According to transition-state theory on rev-vdW-DF2//r2SCAN+rVV10 (no better than guessing on published processes), the initial uptake of MoF6 with no inhibitor on clean Co(0001) vs. a-Si3N4, σ(NH2) = 4.3 nm⁻², σ(NH) = 4.3 nm⁻² (at 10 Pa precursor) (remark: this method missed its lab check on sticking probabilities; first steps on ideal surfaces, not a film's selectivity; one patch of a glass that a learned potential made; the limits are for a further step that takes 1 s or no time; the slab has a lower form; this approach missed its lab check on selectivity; uptake on Co(0001) may be too high) has a lower bound on the base-10 logarithm of the uptake rate on Co(0001) relative to Si3N4 at 250 °C of -1.7, a lower bound on the base-10 logarithm of the uptake rate on Co(0001) relative to Si3N4 at 400 °C of -3.9, a lower bound on the base-10 logarithm of the uptake rate on Co(0001) relative to Si3N4 at 550 °C of -5.2, an upper limit of log10 of the uptake rate on Co(0001) over that on Si3N4 at 250 °C of 2.2, an upper limit of log10 of the uptake rate on Co(0001) over that on Si3N4 at 400 °C of 2.6 and an upper limit of log10 of the uptake rate on Co(0001) over that on Si3N4 at 550 °C of 2.7.